First-principles data

HSE06 gives the W_i defect in 4H-carborundum (P63mc) (4H polytype, charge +3, spin 1/2, about Cs symmetry) a net spin magnetization summed over all C sites of 0.42 electrons, a net spin magnetization summed over all Si sites of 0.15 electrons and a net spin magnetization summed over all W sites of 0.42 electrons.